Simulation summary

Within PET-OMAD-S (machine-learned potential), a (001) slab of GeSiO4 (space group P-421m) (16.7 Å thick film) is found to have a γ_surf of 2.5 J m-2. In the lab, Ge (Fd-3m) shows a surface energy of 1.06 J/m² ({111} implied). Within PET-OMAD-S (machine-learned potential), a (0001) slab of Ge (space group P63/mmc) (17.4 Å thick film) is found to have a γ_surf of 0.4 J m-2. Within PBE+D3(BJ), a (10-10) slab of 2H-AlP (13.4 Å thick film) (remark: doubtful: it includes the strain energy of another functional's geometry) is found to have a γ_surf of 1.1 J m-2. Within PBEsol+D3(BJ), a (11-20) slab of MgZnSSe (space group P3m1) (8.1 Å thick film) (remark: doubtful: it includes the strain energy of another functional's geometry) is found to have a γ_surf of 0.7 J m-2. Measurements on Mg (P63/mmc) find a mean surface energy of 0.79 J/m². The (0001) surface of hcp Mg (space group P63/mmc) (5.2 Å film) was studied in EAM (force field), where its γ_surf equals 0.4 J m-2. Within PET-OMat-S (machine-learned potential), a (110) slab of RuPtAuCu (space group Pmm2) (4.5 Å thick film) is found to have a γ_surf of 1.3 J m-2. The (10-10) surface of Pd5Ni (space group P-3m1) (4.8 Å film) was studied in PBE, where its γ_surf equals 1.5 J m-2. A (110) slab of TlAs (space group F-43m) (6.7 Å thick film) was studied in PBEsol (remark: doubtful: it includes the strain energy of another functional's geometry), where its γ_surf equals 0.4 J m-2. A (001) slab of CrB-type VB (space group Cmcm) (4.5 Å thick film) was studied in MACE-MPA-0 (machine-learned potential), where its γ_surf equals 3.8 J m-2. Within PET-OMat-S (machine-learned potential), the (110) surface of CsCl-type CoSi (space group Pm-3m) (9.7 Å film) is found to have a γ_surf of 0.8 J m-2. Within MACE-MPA-0 (machine-learned potential), a (001) slab of Al4GeO8 (space group C2/m) (22.7 Å thick film) is found to have a γ_surf of 1.3 J m-2. Within r2SCAN, the (10-10) surface of NiCuSb2 (space group P-3m1) (14.0 Å film) is found to have a γ_surf of 0.7 J m-2. Within PET-OMat-S (machine-learned potential), the (11-20) surface of InGaAlAs3 (space group P3m1) (6.2 Å film) is found to have a γ_surf of 0.6 J m-2. Within PBEsol, a (010) slab of AlBNP (space group Cm) (6.1 Å thick film) is found to have a γ_surf of 0.8 J m-2. The (100) surface of Sr4Bi2O (space group I4/mmm) (7.6 Å film) was studied in PBE, where its γ_surf equals 0.7 J m-2. Within PBEsol, a (11-20) slab of In4GaSb5 (space group R3m) (9.1 Å thick film) is found to have a γ_surf of 0.4 J m-2.